Calculated properties

At the rev-vdW-DF2 level, the C2H2* → 2 CH* step on the Al/Co-terminated CoAl(110) surface at a precoverage of 4.4 CO per nm² (0.91 nm² cell) (remark: this method missed its lab check on clean surfaces' barriers) shows an activation energy from the adsorbed reactant of 1.79 eV, a transition-state energy relative to the separately adsorbed products of 1.08 eV and a change in transition-state energy from the clean surface, with both energies relative to the gas of 0.25 eV.
According to r²SCAN ΔSCF on r²SCAN+rVV10 geometries, a Br atom (bonded to Si) of intact adsorbed SiBr4 on Ir(111)-(2×2) with 0.25 ML of O in fcc sites (coverage 0.98 per nm²) (remark: its lab check passed, but had no case like this; at best metastable, as a reacted form is lower) has a binding energy of the Br 3d5/2 photoemission line (zero at the Fermi level, calibrated using one measured line) of 68.91 eV.
According to r²SCAN on HSE06 geometries, Ag on the Zr site (Ag_Zr) in monoclinic ZrO2 [P2_1/c, No. 14] (charge -2, spin 1/2, about C1 symmetry, nucleus: O with 3 Zr at 2.15 to 2.23 Å and 1 Ag at 2.21 Å, 2.21 Å from the atom with the most spin) (remark: in a test radical the isotropic part was over 25% off the all-electron value) has an isotropic hyperfine parameter a for ¹⁷O of -54.6 MHz and a ¹⁷O anisotropic HFCC A_aniso (A∥ = A_iso + 2A_aniso) of -21.0 MHz.
At the DFT-HSE06 level, P21/c monoclinic Hf0.5Zr0.5O2 in which S occupies 1.56% of the anion sites (stress-free, one quasi-random Hf16Zr16O63S cell) (remark: not checked against measurements) shows a calculated band gap (counting any defect levels) of 4.5 eV.